Simulation summary

Within LDA, Cu4NiPt4 (I4/mmm) is found to have an average DOS within approximately ±0.2 eV of the Fermi level of 0.837 states/eV per atom.
A (110)-oriented surface of Cu3AuPd2 (P4/mmm) (4.3 Å slab) was studied in PBEsol, where its average DOS within approximately ±0.2 eV of the Fermi level equals 0.494 states/eV per atom.
Within r2SCAN, the (100) surface of PdCuGa (I4mm) (6.2 Å film) is found to have an average DOS within approximately ±0.2 eV of the Fermi level of 0.442 states/eV per atom.
Within PBEsol, a (110)-oriented surface of CuTa5 (C2/m) (12.8 Å slab) is found to have an average DOS within approximately ±0.2 eV of the Fermi level of 0.931 states/eV per atom.
Within EV93, a (100)-oriented surface of SnNb5 (Cmmm) (9.2 Å slab) is found to have an average DOS within approximately ±0.2 eV of the Fermi level of 0.960 states/eV per atom.
Within PBEsol, a (100)-oriented surface of Sn2Co2Ca (I4/mmm) (6.3 Å slab) is found to have an average DOS within approximately ±0.2 eV of the Fermi level of 1.038 states/eV per atom, a spin polarization near the Fermi level of -46.86 % and a largest local spin magnetic moment μ_spin of 0.996 μ_B.
V2PdS2Se4 (C2/m) was studied in HSE06, where its average DOS within approximately ±0.2 eV of the Fermi level equals 0.162 states/eV per atom.
Ni4Co4Fe (I4/mmm) was studied in r²SCAN+rVV10, where its average DOS within approximately ±0.2 eV of the Fermi level equals 0.967 states/eV per atom, its spin polarization near the Fermi level equals -72.02 % and its largest local spin magnetic moment μ_spin equals 2.997 μ_B.
The (11-20) surface of Co4ZnGa3 (R-3m) (4.0 Å film) was studied in r2SCAN (remark: doubtful: the cells may be in different spin or electronic states, so their differences needn't come from the stated change), where its average DOS within approximately ±0.2 eV of the Fermi level equals 0.581 states/eV per atom.
Within WC, a (11-20)-oriented surface of AlRu4Ta2Ti (R-3m) (4.3 Å slab) is found to have an average DOS within approximately ±0.2 eV of the Fermi level of 0.614 states/eV per atom.
A (010)-oriented surface of InCu2Pt3 (Cmmm) (6.0 Å slab) was studied in BEEF-vdW, where its average DOS within approximately ±0.2 eV of the Fermi level equals 0.483 states/eV per atom.
Within PBEsol, Ni2LaGeSb (P4/nmm) is found to have an average DOS within approximately ±0.2 eV of the Fermi level of 0.479 states/eV per atom.